crystal & space group & system & theory & remark & result & observed \\
\hline
double perovskite La2CoFeO6 & P21/c & - & r²SCAN+U & - & calculated least direct gap 2.44 eV & - \\
Ba2YbTaO6 & R-3, no. 148 & - & DFT (r2SCAN) & - & effective density of valence states at 300 K 1.9e+20 per cm³; distance to the next valence band of its spin 0.00 eV; distance to the valence top of the other spin 0.44 eV & - \\
VCr2Co5 & I4/mmm, no. 139 & - & r²SCAN+SOC & - & orbital moments (spins along c, Cr) -0.010 μB; orbital moments (spins along a, Cr) -0.004 μB & - \\
SnIrS & P21/c & - & DFT (r2SCAN) & - & field gradient Vzz (Ir) 17.7 ×10²¹ V/m²; field gradient's asymmetry (Ir) 0.35; quadrupole coupling size (Ir) 350 MHz; highest NQR line (Ir) 179 MHz & - \\
rhombohedral Bi2Te3 (0001)/tetragonal SrWO4 (001) stack & - & - & r²SCAN+rVV10 with HSE06 band edges & - & valence offset (film less substrate) 2.69 eV; conduction offset (film less substrate) -3.18 eV & - \\
Ba3Ir2Ga3 & Cmcm, no. 63 & - & DFT (r2SCAN) & - & field gradient Vzz (Ir) -11.6 ×10²¹ V/m²; field gradient's asymmetry (Ir) 0.53; quadrupole coupling size (Ir) 230 MHz; highest NQR line (Ir) 120 MHz & - \\
HoAu2Si2 & I4/mmm, no. 139 & 197Au Mössbauer parameters & DFT (r2SCAN) & - & quadrupole splitting (Au) -1.29 mm/s; field gradient Vzz (Au) -12.1 ×10²¹ V/m²; field gradient's asymmetry (Au) 0.00 & - \\
SrFe(AsO4)2 & C2/m, no. 12 & - & r²SCAN+SOC & - & magnetic anisotropy constant 0.034 MJ/m³; magnetic anisotropy energy 0.034 meV per magnetic atom & - \\
SrRuSbO6 & P-31m, no. 162 & random solid solution & hybrid DFT (HSE06) & - & calculated band gap 2.36 eV & - \\
CrFe6Ge & P4/mmm, no. 123 & - & r²SCAN+SOC & - & magnetic anisotropy constant -0.37 MJ/m³; magnetic anisotropy energy -0.031 meV per magnetic atom & - \\
IrCuZn2 & P4/mmm, no. 123 & 193Ir Mössbauer parameters & DFT (r2SCAN) & - & quadrupole splitting (Ir) 1.36 mm/s; field gradient Vzz (Ir) 8.85 ×10²¹ V/m²; field gradient's asymmetry (Ir) 0.00 & - \\
V2RhIr & Cmmm, no. 65 & - & DFT (r2SCAN) & - & field gradient Vzz (Ir) 8.20 ×10²¹ V/m²; field gradient's asymmetry (Ir) 0.90; quadrupole coupling size (Ir) 162 MHz; highest NQR line (Ir) 91.3 MHz & - \\
Ag6SiO4(SeO4) & I4_1/amd, no. 141 & - & r²SCAN+SOC & The undoped crystal's own electrons and holes change the coefficient by 10 μV/K or more up to 10²⁰ per cm³ at 300 K, up to 10²⁰ at 600 K and up to 10²¹ at 900 K, and the second set's often at heavier doping and lower temperature too. Those values, of which some even have their sign reversed, hang on the gap, and on giving electrons and holes the same relaxation time. r2SCAN can close a real gap. HSE06 gives these bands a gap of 0.81 eV & undoped conductivity over relaxation time (c, 300 K) 1.0 ×10¹⁸ per Ω m s & - \\
BaRu(AsO4)2 & P-3, no. 147 & - & r²SCAN shifted to the HSE06 gap & - & direct absorption at 589 nm 14 per μm & - \\
AuSb2 on Si(111) & - & - & r²SCAN with HSE06 band edges & this method failed its lab check & hole barrier 0.44 eV & - \\
CsNaTiO3 & Cmcm & Nb on Ti's site & r²SCAN with HSE06 band edges & further charges may be stable & transition level above valence band (+1/0) 4.22 eV; transition level below conduction band (+1/0) 0.94 eV & - \\
Rb2Li2SiO4 & P-1, no. 2 & Rb-on-Li antisite, 2i site at (0.2, 0.59, 0.42), under the growth conditions most favorable for the defect & r²SCAN with HSE06 band edges & - & formation energy with Fermi level in mid gap 1.92 eV & - \\
cubic ZnS (110)/tetragonal Bi2O2Se (103) stack & - & - & r²SCAN+rVV10 with HSE06 band edges & - & conduction offset (film less substrate) 1.99 eV & - \\
B1 YS & - & - & rVV10 & - & bulk modulus 94 GPa & bulk modulus 93 GPa \\
Mn2RhPt & P4/mmm, no. 123 & - & DFT (r2SCAN) & - & field gradient Vzz (Pt) 10.4 ×10²¹ V/m²; field gradient's asymmetry (Pt) 0.00 & - \\
LiPu2N3 & Immm, no. 71 & - & DFT (r2SCAN) & - & magnetic moment 1.33 μB/atom & - \\
ZrP2Se6 & R3 & - & r²SCAN+rVV10 and r²SCAN & - & electron polaron mass 1.6 m_e & - \\
Sr5Ta4O15 & P-3c1, no. 165 & electron carriers & HSE06+SOC & - & Seebeck coefficient at 900 K (doping 1e+18 per cm³) -720 μV/K; Seebeck coefficient at 900 K (doping 1e+19 per cm³) -522 μV/K; Seebeck coefficient at 900 K (doping 1e+20 per cm³) -330 μV/K; Seebeck coefficient at 900 K (doping 1e+21 per cm³) -167 μV/K & - \\
Ba5BiSbO2 & P4/mmm, no. 123 & holes & r²SCAN+SOC & The undoped crystal's own electrons and holes change the coefficient by 10 μV/K or more up to 10¹⁸ per cm³ at 600 K and up to 10¹⁹ at 900 K, and the second set's often at heavier doping and lower temperature too. Those values, of which some even have their sign reversed, hang on the gap, and on giving electrons and holes the same relaxation time. r2SCAN usually makes a gap too narrow. HSE06 gives these bands a gap of 0.52 eV & Seebeck coefficient at 900 K (doping 1e+18 per cm³) -1 μV/K & - \\